{"formula": "Co-Al compound Co8Al", "sg": "I4/mmm", "xc": "EAM (force field)", "remark": "without LO-TO splitting", "highest zone-center phonon frequency [cm⁻¹]": 313}
{"formula": "magnesium yttrium carbide Mg2Y6C", "sg": "C2/m", "case": "(001)-oriented surface, film thickness 17.1 Å", "xc": "DFT (r2SCAN)", "work function [eV]": 3.73}
{"formula": "magnesium rhodium aluminum germanide Mg2RhAl4Ge2", "sg": "C2/m", "case": "Sn(Al) defect, substituted fraction x = 1/16", "xc": "DFT-PBEsol", "substitution energy [eV]": 1.05}
{"formula": "GaAlO3", "sg": "Cm", "case": "neutral Al vacancy (site 3 of 3), 30-atom cell, from the pure elements", "xc": "hybrid DFT (HSE06)", "formation energy [eV]": 12.69}